Simulation summary

V3Cr5 (Cmmm) by r2SCAN → second-order elastic constant C44 79.0 GPa, second-order elastic constant C55 53.6 GPa
PbZr3O8 (I-42m, no. 121) by r2SCAN → second-order elastic constant C66 8.6 GPa
TaV6Mo2 (C2/m, no. 12) by r2SCAN → second-order elastic constant C46 -1.7 GPa
Sr2Ni4InAs3 (P-4m2) by r2SCAN → second-order elastic constant C44 42.7 GPa
Ta2CSeS (P3m1, no. 156) by r2SCAN+rVV10 → second-order elastic constant C14 0.2 GPa
Rh2HfAl (Fm-3m) by r2SCAN (remark: elastically unstable) → second-order elastic constant C11 175 GPa, second-order elastic constant C12 215 GPa, second-order elastic constant C44 88.1 GPa
CrAl4 (I4/m, no. 87) by r2SCAN → second-order elastic constant C16 4.6 GPa
Ta2Se3 (C2/m, no. 12) by r2SCAN+rVV10 → second-order elastic constant C15 1.2 GPa, second-order elastic constant C25 0.9 GPa, second-order elastic constant C35 -0.4 GPa
Sr2PdAu3Ge4 (P-4m2) by r2SCAN → second-order elastic constant C44 15.0 GPa
Ba2Cd3Bi4 (Cmce, no. 64) by r2SCAN+rVV10 → second-order elastic constant C55 12.0 GPa
Sr2NiCuN (P4/mmm, no. 123) by r2SCAN → second-order elastic constant C33 169 GPa
Sc2Co2Cu (P4/mbm, no. 127) by r2SCAN → second-order elastic constant C33 123 GPa, second-order elastic constant C66 34.2 GPa
Au3InSb2 (I4/mmm, no. 139) by r2SCAN → second-order elastic constant C44 7.2 GPa
LaCu2Ga2 (I4/mmm) by r2SCAN → second-order elastic constant C12 39.6 GPa, second-order elastic constant C44 20.8 GPa
Er3Cu4Sn4 (C2/m, no. 12) by r2SCAN → second-order elastic constant C46 -0.3 GPa
CuTaNbS4 (P3m1, no. 156) by r2SCAN+rVV10 → second-order elastic constant C44 13.8 GPa, second-order elastic constant C14 0.4 GPa